Calculated properties

Formula  Space group  System  Theory  Remark  Result  expt.
ThSi2-type YSi2  I41/amd  Al substituting for Si, 1 in 20  HSE  -  substitutional energy -0.25 eV  -
Sc3InN4  C2/c  -  r²SCAN  -  me* 0.43 m_e  -
monoclinic Fe2Pd6Ag intermetallic  C2/m  -  GGA-PBEsol  -  average volume per atom 14.2 Å^3/atom  -
triclinic Hf2Zr2C3 (hafnium zirconium carbide)  P-1  substitutional nitrogen on the carbon site (NC) (next to 3 Hf and 3 Zr), 1 out of 12  HSE  -  DOS within ~0.4 eV of EF 0.274 states/eV per atom  -
tetragonal CaTaIr intermetallic  P4/nmm  (101) facet, 3.7 Å thick film  GGA-PBEsol  -  electron work function 3.72 eV  -
monoclinic CdCu2GeS2Te2  C2  substitutional silver on the cadmium site (AgCd), 1 out of 4  optB86b-vdW  -  theoretical HOMO-LUMO gap 0.000 eV  -
InGa3TeSe3  Cm  sheet, 1 layer  r2SCAN+D3(BJ)  -  formation energy per atom -0.52 eV per atom  -
monoclinic Pt5Ge (platinum germanide)  C2/m  -  r²SCAN  -  DOS within ~0.4 eV of EF 0.746 states/eV per atom  -
tetragonal Ti5WCo4 intermetallic  P4/mmm  -  GGA-PBEsol  -  formation energy per atom -0.32 eV per atom  -
cubic ScAuCuGa intermetallic  F-43m  (110) facet, 11.2 Å thick film  LDA  doubtful: it includes the strain energy of another functional's geometry  surface energy per unit area 1.50 J m-2  -
cubic BaSnO3  Pm-3m  Lu substituting for Sn, 1 in 8  HISS  -  theoretical largest eigenvalue gap in the neighborhood of the Fermi level 4.156 eV; theoretical HOMO-LUMO gap 0.000 eV; largest on-site spin moment 0.073 μB  undoped BaSnO3 (perovskite, Pm-3m): band gap 3.1 eV
rhombohedral O3SbSc  R3m  -  HSE  -  modulus of rigidity (Hill average) 36.12 GPa; Young's modulus E in the Hill approximation 95.08 GPa; elastic constant C11 185.2 GPa; elastic constant C12 93.52 GPa; elastic constant C13 40.88 GPa; elastic constant C33 106.8 GPa  -
PdFeCl4  I-4  Al substituting for Fe, 1 in 4  r²SCAN  -  total spin magnetic moment of the cell 11 μB; largest on-site spin moment 3.730 μB  -
hexagonal GeSi2Ti3Zr3  P-62m  (10-10) facet, 12.2 Å thick film  GGA-PBEsol  -  DOS within ~0.2 eV of EF 0.971 states/eV per atom  -
tetragonal Ti2NiPd5 intermetallic  I4/mmm  -  r²SCAN  -  energy of mixing ΔE_mix (reference states: TiPd3 and TiNi3, both in space group Pm-3m) 30.78 meV atom⁻¹  -
orthorhombic TaNb2Mo3 intermetallic  Cmmm  (010) facet, 9.2 Å thick film  r2SCAN+rVV10  -  electron work function 4.71 eV  -
TaMoNiAl  F-43m  -  PET-OMat-S (machine-learned potential)  -  bulk elastic modulus 184 GPa  -
tetragonal YAuO (yttrium gold oxide)  P4/nmm  substitutional lanthanum on the yttrium site (LaY), 1 out of 8  r²SCAN  -  substitutional energy 0.27 eV  -
InAl3N3P  P3m1  As substituting for P, 1 in 4  r2SCAN+SOC  -  DOS within ~0.4 eV of EF 0.067 states/eV per atom  -
tetragonal TiAgAl2 intermetallic  P4mm  -  r²SCAN  -  DOS within ~0.4 eV of EF 0.484 states/eV per atom  -
NbMo3  P4/mmm  Hf substituting for Nb, 1 in 8  r2SCAN+SOC  doubtful: it includes the strain energy of another functional's geometry  substitutional energy 0.21 eV  -
trigonal Mg3O14P2Pb3Te  P321  substitutional germanium on the phosphorus site (GeP), 1 out of 4  GGA-PBEsol  doubtful: the moment doesn't fit the electron count, so bands are partly filled on this k-mesh  total spin magnetic moment of the cell 0.563 μB; largest on-site spin moment 0.042 μB  -
tetragonal YAgCu intermetallic  I4mm  (110) facet, 7.5 Å thick film  GGA-PBEsol  -  surface energy per unit area 1.09 J m-2  -
Nb3Mo2CrC4N2  C2/m  -  PET-OMat-S (machine-learned potential)  not the ground state  modulus of rigidity (Hill average) 147.3 GPa; Young's modulus E in the Hill approximation 372.1 GPa; frequency of the highest optical mode at Γ in the computed cell 666.8 cm-1; energy of mixing ΔE_mix (reference states: Nb3Mo2CrN6 and Nb3Mo2CrC6, both in space group C2/m) -10.89 meV atom⁻¹; Hill-averaged Poisson ratio 0.263; longitudinal wave speed cL in a polycrystal 7.733 km s⁻¹  -
tetragonal Nb3Au2 intermetallic  I4/mmm  substitutional lutetium on the niobium site (LuNb) (next to 5 Au and 9 Nb), 1 out of 15  r²SCAN  -  unit-cell edge length a 3.418 Å; c 15.40 Å; average distance from the dopant site to its 14 nearest neighbors 3.099 Å; volumetric strain based on volume per atom 1.668 %  -
WC-type BRu  -  -  r²SCAN  -  DOS within ~0.4 eV of EF 0.284 states/eV per atom  -
triclinic Cu3Mo2O9 (copper molybdenum oxide)  P-1  substitutional selenium on the copper site (SeCu) (site 1 of 3), 1 out of 6  N12-SX  doubtful  theoretical largest eigenvalue gap in the neighborhood of the Fermi level 2.282 eV  -
tetragonal CaO4Te  I41/a  neutral interstitial calcium (Ca_i), 24-atom supercell  r²SCAN  -  largest host-atom relaxation distance 1.400 Å  -
monoclinic TlIn3Ga4C6 (thallium indium gallium carbide)  Pm  -  GGA-PBEsol  doubtful: the cell and its end members may not have kept one structure  energy of mixing ΔE_mix (reference states: In3Ga5C6 and Tl5In3C6, both in space group Pm) 20.90 meV atom⁻¹  -
orthorhombic BiSb3Te6  Imm2  (100) facet, 6.5 Å thick film  r²SCAN  -  average nearest-neighbor distance ⟨dNN⟩ 2.935 Å; film thickness (nucleus to nucleus) 6.072 Å; minimum interatomic distance 2.815 Å  -
orthorhombic RhPtGe2 (rhodium platinum germanide)  Pmn21  (010) facet, 11.1 Å thick film  HSE  -  electron work function 4.71 eV  -
tetragonal Ca3Pd4Al4 intermetallic  I-42m  neutral vacant aluminum site (VAl), 33-atom supercell  optB88-vdW  -  DOS within ~0.4 eV of EF 0.472 states/eV per atom  -